Calculated properties

Formula & Case & Functional & Remark & Isotropic ¹³C hyperfine coupling constant [MHz] & Dipolar ¹³C hyperfine coupling constant T (A∥ = a$_{iso}$ + 2T) [MHz] \\
\hline
4H-SiC & complex formed by oxygen replacing carbon and titanium replacing silicon, 4H polytype, charge +1, spin 1/2, on the hexagonal site of C and the quasi-cubic site of Si, about Cs symmetry, nucleus: C with 3 Si at 1.83 to 1.85 Å and 1 Ti at 2.00 Å, 2.0 Å from the atom with the most spin, mean of 2 alike & r²SCAN on HSE06 geometries & in a test radical the isotropic part was over 25% off the all-electron value & -10.5 & 0.68 \\